- Sc₄C₂BiS [P-6m2]: DFT-r2SCAN DOS at the Fermi level 0.21 per eV per atom
- Sc₂IrAgC [P4/mmm]: DFT-r2SCAN DOS at the Fermi level 0.20 per eV per atom
- Ni₈Zn₃₆Ga₅ [P-43m]: DFT-r2SCAN DOS at the Fermi level 0.11 per eV per atom
- Hf₂Ti₄Al₃N₃ [C2/c]: DFT-r2SCAN DOS at the Fermi level 0.43 per eV per atom